crystal & symmetry & system & method & remark & result \\
\hline
cadmium selenide & #216 & fully relaxed (111)[11-2] shear deformation & HSE06 on r²SCAN geometries & the same calculation in r2SCAN missed its lab check; another distortion may set in much earlier & ideal shear strength (estimated at r2SCAN's peak strain) 2.48 GPa \\
beryllium oxide & #186 & WZ, (0001)[2-1-10] shear loading, other σij = 0 & PBEsol & the same calculation in r2SCAN missed its lab check & ideal shear strength (first peak of the true stress) 25.6 GPa \\
platinum dialuminide & #225 & fluorite structure, (111)[1-10] shear, other stress components relaxed & RPBE & the same calculation in r2SCAN missed its lab check; in r2SCAN an instability sets in before the peak & ideal shear strength (first peak of the true stress) 2.74 GPa \\
Ni3Al & Pm-3m & L12 structure, in shear on (111) along [1-10], other stresses relaxed & r²SCAN & the same calculation in PBEsol missed its lab check & ideal shear strength (first peak of the true stress) 6.73 GPa \\
Ru2Al3 & I4/mmm & Os2Al3-type structure, in shear on (110) along [1-10], other stresses relaxed & PBEsol & the same calculation in r2SCAN missed its lab check & ideal shear strength (first peak of the true stress) 14.3 GPa \\
hafnia & #29 & polar orthorhombic, shortest axis b and longest a, shear system (001)[100], other five stress components relaxed & r²SCAN & this method missed its lab check; the functionals may not fail in the same way; the crystal gives way abruptly & ideal shear strength (first peak of the true stress) 5.85 GPa \\
indium antimonide & #216 & fully relaxed (111)[11-2] shear deformation & r²SCAN & this method missed its lab check & ideal shear strength (first peak of the true stress) 2.77 GPa; ratio of the ideal strength to the shear modulus 0.155 \\
BTO & #99 & tetragonal perovskite structure, shear on the (010) plane in the [101] direction, all other stress components relaxed & r²SCAN & this method missed its lab check; in r2SCAN the structure is unstable, or nearly so, even before it's strained; the structure may change to another form before the highest stress; the functionals may not fail in the same way; earlier instabilities weren't tested; the crystal gives way abruptly & ideal shear strength (first peak of the true stress) 12.3 GPa \\
Pd2Si & P-62m & Fe2P-type structure, in shear on (11-20) along [0001], other stresses relaxed & PBEsol & the same calculation in r2SCAN missed its lab check & ideal shear strength (first peak of the true stress) 12.9 GPa \\